Computed values

Within r2SCAN, an O atom (bonded to 1 In and 3 Zn; 2.56 Å from the defect) at interstitial H (charge -1; as H on metal; nearest metals In at 1.8 Å, Zn at 1.8 Å, Zn at 2.8 Å, Zn at 2.9 Å and Zn at 3.0 Å) in non-crystalline In-Zn oxide of metal composition In:Zn = 1:5 (remark: such values missed their lab check; a learned potential made the glass; usually not the lowest form at this charge) is found to have a ¹⁷O quadrupole coupling C_Q (eQV_zz/h) of 2.39 MHz and an asymmetry ηQ of the quadrupole coupling tensor of 0.46.

Within r2SCAN, an O atom (bonded to 1 In and 2 Ga; 2.85 Å from the defect) at interstitial H (charge -1; as H on metal; nearest metals Ga at 1.6 Å, Ga at 2.1 Å, In at 3.1 Å, Ga at 3.3 Å and Ga at 3.4 Å) in amorphous In-Ga-Zn oxide (In:Ga:Zn = 1:4:1) (remark: such values missed their lab check; a learned potential made the glass; usually not the lowest form at this charge; includes a lasting rearrangement of the glass) is found to have a ¹⁷O quadrupole coupling C_Q (eQV_zz/h) of 5.30 MHz and an asymmetry ηQ of the quadrupole coupling tensor of 0.07.

Within LAK on r2SCAN geometries, an O atom (bonded to 3 In and 1 Zn; 3.21 Å from the defect) at an O vacancy with one H 4.2 Å away (charge -1; as H on metal; the missing O was bonded to 2 In and 2 Ga; the metals nearest to the vacant site are In at 1.6 Å, Zn at 1.8 Å, Ga at 1.9 Å, Ga at 3.1 Å and Ga at 3.6 Å) in a-In–Ga–Zn–O with cation ratio In:Ga:Zn = 2:3:1 (remark: such values missed their lab check; a learned potential made the glass; it may ionize in a larger cell; metals trap two of the electrons, and in HSE06 such forms are almost never as stable as charge +1) is found to have a ¹⁷O quadrupole coupling C_Q (eQV_zz/h) of -1.46 MHz.

An O atom (bonded to 2 In and 1 Ga; 3.95 Å from the defect) at interstitial H (charge -1; as a hydroxyl; nearest metals In at 2.5 Å, In at 2.5 Å, In at 2.5 Å, Ga at 2.9 Å and Ga at 3.1 Å) in non-crystalline In-Ga oxide of metal composition In:Ga = 1:2 was studied in HSE06 on r2SCAN geometries (remark: such values missed their lab check; a learned potential made the glass; metals trap two of the electrons, and in HSE06 such forms are almost never as stable as charge +1; includes a lasting rearrangement of the glass), where its ¹⁷O quadrupole coupling C_Q (eQV_zz/h) equals 5.93 MHz.

An O atom (bonded to 1 Ga and 3 Zn; 2.71 Å from the defect) at an O vacancy with one H 2.1 Å away (charge -1; as H on metal; the missing O was bonded to 1 Ga and 2 Zn; the metals nearest to the vacant site are Ga at 1.5 Å, Zn at 1.6 Å, Zn at 1.9 Å, Ga at 3.3 Å and Zn at 3.4 Å) in a-In–Ga–Zn–O with cation ratio In:Ga:Zn = 1:1:4 was studied in LAK on r2SCAN geometries (remark: such values missed their lab check; a learned potential made the glass; it may ionize in a larger cell; metals trap two of the electrons, and in HSE06 such forms are almost never as stable as charge +1), where its ¹⁷O quadrupole coupling C_Q (eQV_zz/h) equals 1.90 MHz.

An O atom (bonded to 1 In and 3 Zn; 2.63 Å from the defect) at an O vacancy with one H 2.9 Å away (charge -1; as H on metal; the missing O was bonded to 4 Zn; the metals nearest to the vacant site are Zn at 1.5 Å, Zn at 1.6 Å, Zn at 1.8 Å, Zn at 2.3 Å and Zn at 3.2 Å) in amorphous In-Zn oxide (In:Zn = 1:2) was studied in r2SCAN (remark: such values missed their lab check; a learned potential made the glass; it may ionize in a larger cell; metals trap two of the electrons, and in HSE06 such forms are almost never as stable as charge +1), where its ¹⁷O quadrupole coupling C_Q (eQV_zz/h) equals -4.16 MHz and its asymmetry ηQ of the quadrupole coupling tensor equals 0.60.

An O atom (bonded to 3 Ga; 3.50 Å from the defect) at interstitial H (charge +1; as a hydroxyl; nearest metals Ga at 2.3 Å, Ga at 2.4 Å, Ga at 2.4 Å, Ga at 2.5 Å and Ga at 2.9 Å) in amorphous Ga2O3 was studied in LAK on r2SCAN geometries (remark: such values missed their lab check; a learned potential made the glass), where its ¹⁷O quadrupole coupling C_Q (eQV_zz/h) equals 5.96 MHz.

An O atom (of a hydroxyl; neighbours Zn at 2.00 Å (which has 4 O), Zn at 2.05 Å (3 O), Zn at 2.05 Å (6 O); H at 0.980 Å; 0.98 Å from the defect) at interstitial H (charge -1; as a hydroxyl; nearest metals Zn at 2.5 Å, Zn at 2.5 Å, Zn at 2.7 Å, Ga at 2.8 Å and In at 3.1 Å) in a-In–Ga–Zn–O with cation ratio In:Ga:Zn = 1:1:2 was studied in HSE06 on r2SCAN geometries (remark: such values missed their lab check; a learned potential made the glass; it may ionize in a larger cell; metals trap two of the electrons, and in HSE06 such forms are almost never as stable as charge +1; includes a lasting rearrangement of the glass), where its ¹⁷O quadrupole coupling C_Q (eQV_zz/h) equals -5.23 MHz and its asymmetry ηQ of the quadrupole coupling tensor equals 0.47.

Within HSE06 on r2SCAN geometries, an O atom (bonded to 3 In; 3.28 Å from the defect) at an O vacancy (charge +2; the missing O was bonded to 4 In; nearest metals In at 2.3 Å, In at 2.3 Å, In at 2.5 Å, In at 2.7 Å and Ga at 3.8 Å) in non-crystalline In-Ga oxide of metal composition In:Ga = 2:1 (remark: such values missed their lab check; a learned potential made the glass) is found to have a ¹⁷O quadrupole coupling C_Q (eQV_zz/h) of 4.97 MHz.

An O atom (bonded to 4 Zn at 1.92 to 2.10 Å) in non-crystalline Ga-Zn oxide of metal composition Ga:Zn = 1:2 (sample 5, generated by quenching, no defect introduced) was studied in r2SCAN (remark: such values missed their lab check; a learned potential made the glass), where its ¹⁷O quadrupole coupling C_Q (eQV_zz/h) equals 2.61 MHz and its asymmetry ηQ of the quadrupole coupling tensor equals 0.80.

Within HSE06 on r2SCAN geometries, an O atom (bonded to 1 In and 1 Ga; to 2 In and 1 Ga without the defect; 2.73 Å from the defect) at an O vacancy holding one H (charge +1; as H on metal; the missing O was bonded to 2 In and 2 Ga; nearest metals Ga at 1.8 Å, Ga at 2.1 Å, In at 2.5 Å, In at 2.6 Å and In at 3.6 Å) in amorphous In-Ga-Zn oxide (In:Ga:Zn = 3:2:1) (remark: such values missed their lab check; a learned potential made the glass) is found to have a ¹⁷O quadrupole coupling C_Q (eQV_zz/h) of 6.36 MHz.

Within HSE06 on r2SCAN geometries, an O atom (bonded to 2 In and 1 Zn at 1.91 to 2.11 Å) in amorphous In-Ga-Zn oxide (In:Ga:Zn = 10:1:1) (defect-free, quenched sample 5) (remark: such values missed their lab check; a learned potential made the glass) is found to have a ¹⁷O quadrupole coupling C_Q (eQV_zz/h) of 4.46 MHz.

Within LAK on r2SCAN geometries, an O atom (bonded to 1 In, 1 Ga and 1 Zn; 3.10 Å from the defect) at interstitial H (charge +1; as a hydroxyl; nearest metals Zn at 2.4 Å, Ga at 2.6 Å, Zn at 2.6 Å, Zn at 2.7 Å and In at 2.8 Å) in a-In–Ga–Zn–O with cation ratio In:Ga:Zn = 5:1:6 (remark: such values missed their lab check; a learned potential made the glass) is found to have a ¹⁷O quadrupole coupling C_Q (eQV_zz/h) of 4.29 MHz.

Within LAK on r2SCAN geometries, an O atom (bonded to 3 Ga; 3.90 Å from the defect) at interstitial H (charge +1; as a hydroxyl; nearest metals Ga at 2.4 Å, Ga at 2.5 Å, Ga at 2.5 Å, Zn at 3.0 Å and Ga at 3.1 Å) in non-crystalline Ga-Zn oxide of metal composition Ga:Zn = 5:1 (remark: such values missed their lab check; a learned potential made the glass) is found to have a ¹⁷O quadrupole coupling C_Q (eQV_zz/h) of 5.88 MHz.

An O atom (bonded to 3 Zn; to 1 Ga and 2 Zn without the defect; 3.20 Å from the defect) at an O vacancy holding two H (charge 0; as two H on metals; the missing O was bonded to 2 Ga and 1 Zn; nearest metals Ga at 1.7 Å, Ga at 2.9 Å, Ga at 3.1 Å, Zn at 3.6 Å and Ga at 3.7 Å) in non-crystalline Ga-Zn oxide of metal composition Ga:Zn = 1:1 was studied in r2SCAN (remark: such values missed their lab check; a learned potential made the glass; includes a lasting rearrangement of the glass; the sign means little, as η is near 1), where its ¹⁷O quadrupole coupling C_Q (eQV_zz/h) equals 3.72 MHz and its asymmetry ηQ of the quadrupole coupling tensor equals 0.93.

An O atom (bonded to 2 In, 1 Ga and 1 Zn; 3.29 Å from the defect) at an O vacancy (charge 0; the missing O was bonded to 2 In, 1 Ga and 1 Zn; nearest metals Ga at 2.2 Å, Zn at 2.2 Å, In at 2.3 Å, In at 2.6 Å and In at 3.0 Å) in a-In–Ga–Zn–O with cation ratio In:Ga:Zn = 2:1:1 was studied in HSE06 on r2SCAN geometries (remark: such values missed their lab check; a learned potential made the glass; includes a lasting rearrangement of the glass), where its ¹⁷O quadrupole coupling C_Q (eQV_zz/h) equals -2.29 MHz.

An O atom (bonded to 2 In and 2 Zn; 3.63 Å from the defect) at an O vacancy holding two H (charge +2; as one H on metal and a hydroxyl; the missing O was bonded to 2 In and 2 Zn; nearest metals In at 2.1 Å, In at 2.2 Å, Zn at 2.6 Å, Zn at 3.1 Å and Zn at 3.2 Å) in a-In–Ga–Zn–O with cation ratio In:Ga:Zn = 2:1:3 was studied in HSE06 on r2SCAN geometries (remark: such values missed their lab check; a learned potential made the glass; the sign means little, as η is near 1), where its ¹⁷O quadrupole coupling C_Q (eQV_zz/h) equals -3.23 MHz.

An O atom (bonded to 2 In and 2 Ga at 1.88 to 2.45 Å) in non-crystalline In-Ga oxide of metal composition In:Ga = 1:1 (sample 7, generated by quenching, no defect introduced) was studied in HSE06 on r2SCAN geometries (remark: such values missed their lab check; a learned potential made the glass), where its ¹⁷O quadrupole coupling C_Q (eQV_zz/h) equals 3.12 MHz.

An O atom (bonded to 3 Ga; 3.32 Å from the defect) at an O vacancy (charge 0; the missing O was bonded to 2 Ga and 2 Zn; nearest metals Zn at 1.6 Å, Zn at 1.6 Å, Ga at 1.9 Å, Ga at 2.5 Å and Ga at 3.5 Å) in non-crystalline Ga-Zn oxide of metal composition Ga:Zn = 2:1 was studied in r2SCAN (remark: such values missed their lab check; a learned potential made the glass), where its ¹⁷O quadrupole coupling C_Q (eQV_zz/h) equals 4.22 MHz and its asymmetry ηQ of the quadrupole coupling tensor equals 0.64.

Within r2SCAN, an O atom (bonded to 1 In, 1 Ga and 1 Zn; to 2 In, 1 Ga and 1 Zn without the defect; 3.31 Å from the defect) at an O vacancy holding one H (charge -1; as H on metal; the missing O was bonded to 4 In; nearest metals In at 1.8 Å, In at 2.1 Å, In at 2.5 Å, In at 2.5 Å and Ga at 3.4 Å) in a-In–Ga–Zn–O with cation ratio In:Ga:Zn = 4:1:1 (remark: such values missed their lab check; a learned potential made the glass; it may ionize in a larger cell; metals trap two of the electrons, and in HSE06 such forms are almost never as stable as charge +1) is found to have a ¹⁷O quadrupole coupling C_Q (eQV_zz/h) of 5.07 MHz and an asymmetry ηQ of the quadrupole coupling tensor of 0.60.

An O atom (bonded to 1 In and 4 Zn; 3.63 Å from the defect) at interstitial H (charge -1; as H on metal; nearest metals Zn at 1.6 Å, Zn at 1.9 Å, In at 2.2 Å, Zn at 3.0 Å and Zn at 3.1 Å) in non-crystalline In-Zn oxide of metal composition In:Zn = 1:3 was studied in HSE06 on r2SCAN geometries (remark: such values missed their lab check; a learned potential made the glass; usually not the lowest form at this charge), where its ¹⁷O quadrupole coupling C_Q (eQV_zz/h) equals 2.21 MHz.

Within LAK on r2SCAN geometries, an O atom (bonded to 2 Ga and 1 Zn; 3.52 Å from the defect) at interstitial H (charge +1; as a hydroxyl; nearest metals Ga at 2.3 Å, Ga at 2.4 Å, In at 2.8 Å, Ga at 2.9 Å and In at 3.0 Å) in a-In–Ga–Zn–O with cation ratio In:Ga:Zn = 1:2:1 (remark: such values missed their lab check; a learned potential made the glass; includes a lasting rearrangement of the glass) is found to have a ¹⁷O quadrupole coupling C_Q (eQV_zz/h) of 5.36 MHz.

Within LAK on r2SCAN geometries, an O atom (bonded to 1 Ga and 3 Zn; 3.76 Å from the defect) at interstitial H (charge -1; as a hydroxyl; nearest metals Zn at 2.4 Å, Zn at 2.4 Å, Zn at 2.5 Å, Ga at 2.6 Å and Zn at 2.8 Å) in amorphous Ga-Zn oxide (Ga:Zn = 1:5) (remark: such values missed their lab check; a learned potential made the glass; metals trap two of the electrons, and in HSE06 such forms are almost never as stable as charge +1; the sign means little, as η is near 1) is found to have a ¹⁷O quadrupole coupling C_Q (eQV_zz/h) of -2.87 MHz.

An O atom (bonded to 1 In, 1 Ga and 1 Zn; to 1 In, 2 Ga and 1 Zn without the defect; 2.73 Å from the defect) at an O vacancy with one H 2.6 Å away (charge -1; as H on metal; the missing O was bonded to 1 Ga and 3 Zn; the metals nearest to the vacant site are Ga at 1.5 Å, Zn at 1.7 Å, Zn at 1.8 Å, Zn at 3.0 Å and Ga at 3.3 Å) in a-In–Ga–Zn–O with cation ratio In:Ga:Zn = 1:3:2 was studied in HSE06 on r2SCAN geometries (remark: such values missed their lab check; a learned potential made the glass; metals trap two of the electrons, and in HSE06 such forms are almost never as stable as charge +1; the sign means little, as η is near 1), where its ¹⁷O quadrupole coupling C_Q (eQV_zz/h) equals -1.43 MHz.

Within r2SCAN, an O atom (bonded to 2 In and 1 Zn; 2.63 Å from the defect) at an O vacancy with one H 2.3 Å away (charge -1; as H on metal; the missing O was bonded to 2 In and 1 Ga; the metals nearest to the vacant site are Ga at 1.4 Å, In at 1.8 Å, In at 2.2 Å, Ga at 3.3 Å and Zn at 3.5 Å) in a-InGaZnO₄ model prepared by cooling at 3 K/ps (remark: such values missed their lab check; a learned potential made the glass; metals trap two of the electrons, and in HSE06 such forms are almost never as stable as charge +1) is found to have a ¹⁷O quadrupole coupling C_Q (eQV_zz/h) of 4.73 MHz and an asymmetry ηQ of the quadrupole coupling tensor of 0.32.

An O atom (bonded to 2 In and 1 Zn; 2.90 Å from the defect) at interstitial H (charge +1; as a hydroxyl; nearest metals Zn at 2.4 Å, In at 2.7 Å, In at 2.7 Å, In at 2.8 Å and Zn at 2.9 Å) in a-In–Ga–Zn–O with cation ratio In:Ga:Zn = 2:1:2 was studied in LAK on r2SCAN geometries (remark: such values missed their lab check; a learned potential made the glass), where its ¹⁷O quadrupole coupling C_Q (eQV_zz/h) equals 3.66 MHz.

Within r2SCAN, an O atom (bonded to 4 In at 2.14 to 2.34 Å) in non-crystalline In-Zn oxide of metal composition In:Zn = 2:1 (sample 5, generated by quenching, no defect introduced) (remark: such values missed their lab check; a learned potential made the glass) is found to have a ¹⁷O quadrupole coupling C_Q (eQV_zz/h) of 2.51 MHz and an asymmetry ηQ of the quadrupole coupling tensor of 0.18.

An O atom (bonded to 3 In and 1 Zn; 3.69 Å from the defect) at interstitial H (charge -1; as a hydroxyl; nearest metals Zn at 2.5 Å, In at 2.6 Å, In at 2.8 Å, Zn at 2.8 Å and In at 3.5 Å) in non-crystalline In-Zn oxide of metal composition In:Zn = 1:1 was studied in r2SCAN (remark: such values missed their lab check; a learned potential made the glass; it may ionize in a larger cell; metals trap two of the electrons, and in HSE06 such forms are almost never as stable as charge +1; includes a lasting rearrangement of the glass), where its ¹⁷O quadrupole coupling C_Q (eQV_zz/h) equals 2.90 MHz and its asymmetry ηQ of the quadrupole coupling tensor equals 0.89.

Within HSE06 on r2SCAN geometries, an O atom (bonded to 2 In and 1 Zn; 3.98 Å from the defect) at interstitial H (charge -1; as H on metal; nearest metals In at 1.9 Å, In at 2.0 Å, In at 2.9 Å, Zn at 3.1 Å and Zn at 3.4 Å) in non-crystalline In-Zn oxide of metal composition In:Zn = 5:1 (remark: such values missed their lab check; a learned potential made the glass; usually not the lowest form at this charge) is found to have a ¹⁷O quadrupole coupling C_Q (eQV_zz/h) of 2.97 MHz.

Within r2SCAN, an O atom (bonded to 4 In; 3.55 Å from the defect) at an O vacancy (charge +2; the missing O was bonded to 3 In and 1 Ga; nearest metals In at 2.0 Å, In at 2.0 Å, Ga at 2.2 Å, In at 2.6 Å and Ga at 3.7 Å) in amorphous In-Ga oxide (In:Ga = 3:1) (remark: such values missed their lab check; a learned potential made the glass) is found to have a ¹⁷O quadrupole coupling C_Q (eQV_zz/h) of -3.40 MHz and an asymmetry ηQ of the quadrupole coupling tensor of 0.34.

Within r2SCAN, an O atom (neighbours Ga at 1.83 Å (which has 4 O), Ga at 1.95 Å (5 O), In at 2.07 Å (4 O); 2.74 Å from the defect) at an O vacancy (charge +2; the missing O was bonded to 1 In and 2 Ga; nearest metals Ga at 2.2 Å, Ga at 2.4 Å, Ga at 2.8 Å, Ga at 2.8 Å and In at 2.9 Å) in non-crystalline In-Ga oxide of metal composition In:Ga = 1:5 (remark: such values missed their lab check; a learned potential made the glass) is found to have a ¹⁷O quadrupole coupling C_Q (eQV_zz/h) of 5.94 MHz and an asymmetry ηQ of the quadrupole coupling tensor of 0.45.

Within r2SCAN, an O atom (bonded to 1 Ga and 3 Zn; 3.14 Å from the defect) at an O vacancy holding two H (charge 0; as two H on metals; the missing O was bonded to 4 Zn; nearest metals Zn at 1.8 Å, Zn at 2.1 Å, Zn at 2.4 Å, Zn at 2.8 Å and Ga at 3.4 Å) in a-In–Ga–Zn–O with cation ratio In:Ga:Zn = 1:3:6 (remark: such values missed their lab check; a learned potential made the glass) is found to have a ¹⁷O quadrupole coupling C_Q (eQV_zz/h) of -0.98 MHz and an asymmetry ηQ of the quadrupole coupling tensor of 0.74.